r2SCAN run on Hf4CrCN4 (I4mm) (remark: doubtful: it includes the strain energy of another functional's geometry) finished: formation energy per atom = -1.62 eV/atom
r2SCAN run on NbCo2Pt (P4/mmm) finished: magnetic moment = 0.23 μ_B/atom
PBEsol run on CaOsFeP2 (I-4m2) finished: calculated density = 7.711 g/cm³, average distance from each atom to its closest neighbor = 2.434 Å, a-axis lattice constant = 3.938 Å, unit cell dimension c = 9.669 Å, mean Os-site bond distance (CN = 4) = 2.277 Å
r2SCAN0 run on Cs₂PbHgCl₆ (I4/mmm, tetragonal) finished: theoretical bandgap = 3.12 eV